Within r2SCAN, MnPt9In2 (P4/mmm) is found to have a formation energy per atom of -0.45 eV per atom.